First-principles data

We ran DFT-r2SCAN on Sc3C4 (P4/mnc) and found that its E_f is -0.55 eV atom⁻¹.
When the (112̄0) 2H-zinc sulfide surface is calculated with RPBE, the energy of hydrogen adsorption with the revised Perdew–Burke–Ernzerhof (RPBE) functional is 1.86 eV.
We ran DFT-HSE06 on the indium tin selenide In₂SnSe₄ (No. 70) and found that its theoretical minimum vertical gap between the valence and conduction bands is 1.93 eV and its theoretical fundamental gap including spin–orbit effects is 1.77 eV.
When Ba₃Cl₂Er₂O₅ (No. 139) is calculated with DFT-r2SCAN (remark: 4f moments left out), the magnetization M is 0.00 μB per atom.
We ran DFT-r2SCAN on the (311̄) surface plane of yttrium hafnium nitride Y₂Hf₂N₃ (No. 12) and found that its r²SCAN adsorption energy of H is -1.11 eV, its r²SCAN adsorption energy of N is -3.16 eV and its E_ads(H) − E_ads(N) (r2SCAN) is 2.041 eV.
When interstitial fluorine in rock salt cadmium sulfide (No. 225) is calculated with DFT-r2SCAN (remark: may include the filling of a band), the interstitial fluorine binding energy is 0.60 eV.
When the bismuth indium niobium selenide Bi₁₁In₂₀NbSe₄₈ (No. 1) is calculated with r2SCAN+rVV10, the magnetization M is 0.00 μB per atom.
When W2CuAl5 (P4/mmm) is calculated with r2SCAN+rVV10, the E_f is -0.16 eV atom⁻¹.
We ran DFT-r2SCAN on Mn₄FeCo₃ intermetallic (No. 71) and found that its volume is 12.1 Å³ per atom.
We ran DFT-r2SCAN on the scandium nickel germanide ScNiGe (No. 62) and found that its mean E_vac for a set of vacancies is 2.01 eV.
When LaHf15N8 (Imm2) is calculated with DFT-r2SCAN, the magnetization M is 0.00 μB per atom.
When Ba6Ag5 (Immm) is calculated with DFT-r2SCAN, the ρ_calc is 5.56 g/cm3, the energy relative to competing phases is 38 meV/atom, the atomisation energy per atom is 2.62 eV atom⁻¹ and the density of states at the Fermi level is 0.94 per eV per atom.
When ScMg12 (I4/mmm) is calculated with DFT-r2SCAN, the ρ_calc is 1.86 g/cm3, the energy relative to competing phases is 56 meV/atom, the atomisation energy per atom is 1.84 eV atom⁻¹ and the density of states at the Fermi level is 0.42 per eV per atom.
We ran DFT-r2SCAN on the (101̄) surface plane of calcium hafnium oxide Ca₄Hf₄O₁₁ (No. 6) (remark: may be polar) and found that its surface energy σ is 1.35 J/m².
We ran DFT-r2SCAN on Sr3Cu4Ag4 (Immm) and found that its ρ_calc is 6.37 g/cm3, its energy relative to competing phases is 97 meV/atom, its atomisation energy per atom is 3.04 eV atom⁻¹ and its density of states at the Fermi level is 0.33 per eV per atom.
We ran r2SCAN+rVV10 on CdPPbSb (No. 9) and found that its ρ_calc is 6.33 g/cm3, its energy relative to competing phases is 164 meV/atom, its atomisation energy per atom is 2.63 eV atom⁻¹ and its density of states at the Fermi level is 0.01 per eV per atom.
When the (105) surface plane of Zr₂Nb₂Rh intermetallic (No. 139) is calculated with DFT-r2SCAN, the work function is 4.28 eV.
When FeB-type CuLa is calculated with r2SCAN+rVV10, the magnetization M is 0.00 μB per atom.
When Sr8Cu3In4N5 (Immm) is calculated with r2SCAN+rVV10, the ρ_calc is 5.35 g/cm3, the energy relative to competing phases is -10 meV/atom, the atomisation energy per atom is 3.78 eV atom⁻¹ and the density of states at the Fermi level is 0.15 per eV per atom. Measurements on Sr8Cu3In4N5 (Immm) find a density of 5.26 g/cm³ (orthorhombic, single crystal, calculated from X-ray cell).
We ran r2SCAN+rVV10 on the (112) surface plane of lanthanum mercury antimonide La₂HgSb₄ (No. 115) and found that its VBM depth below vacuum is 4.37 eV.
When thortveitite (Sc2Si2O7) (C2/m) is calculated with r2SCAN0, the E_f is -3.54 eV atom⁻¹.
When the (111) surface plane of strontium gold antimonide Sr₂AuSb (No. 225) is calculated with r2SCAN+rVV10, the surface energy σ is 0.65 J/m².
We ran DFT-r2SCAN on BBaF₂GaO₃ (No. 176) and found that its E_f is -3.06 eV atom⁻¹.
When the zinc beryllium sulfide Zn₄BeS₅ (No. 82) is calculated with DFT-r2SCAN, the ρ_calc is 3.88 g/cm3, the energy relative to competing phases is 9 meV/atom and the atomisation energy per atom is 3.45 eV atom⁻¹.
When the (001) surface of Cu4Te3Se (Pmm2) is calculated with DFT-r2SCAN, the surface energy σ is 0.05 J/m².
When the silver magnesium aluminum selenide AgMg₂AlSe₄ (No. 121) is calculated with DFT-HSE06, the volume is 25.6 Å³ per atom.
We ran r2SCAN+rVV10 on ordered Cd₀.₈Zn₀.₂Te (No. 82) and found that its ρ_calc is 5.76 g/cm3, its energy relative to competing phases is 2 meV/atom and its atomisation energy per atom is 2.45 eV atom⁻¹.
We ran r2SCAN+rVV10 on AgAl₃As₂Se₂ (No. 115) and found that its E_f is -0.64 eV atom⁻¹.
When ordered As₂Te₂.₅Se₀.₅ (No. 8) is calculated with HSE06 with spin-orbit coupling, the Eg,dir − Eg (HSE06+SOC) is 0.00 eV and the decrease in the HSE06 bandgap on including SOC is 0.14 eV.
We ran DFT-r2SCAN on the (131) surface plane of La₂Sn₅ intermetallic (No. 65) and found that its surface energy σ is 0.69 J/m².
We ran RPBE on the (001) surface plane of La₅Ga₂Bi intermetallic (No. 140) and found that its RPBE molecular adsorption energy of CO₂ is -2.38 eV.
We ran r2SCAN+rVV10 on Y2NICl2 (C2/m) and found that its K0 is 25 GPa.